crystal  space group  system  functional  remark  formation energy with Fermi level in mid gap [eV]
orthorhombic TiCaO3  #62  fluorine incorporated on the oxygen sublattice (F_O), site 4c at 0.48 0.25 0.58, in the growth that favours it most  r²SCAN with HSE06 band edges  further charges may be stable; By its imaginary polar vibration the perfect crystal would distort at 0 K, and these numbers are for the undistorted form  -1.58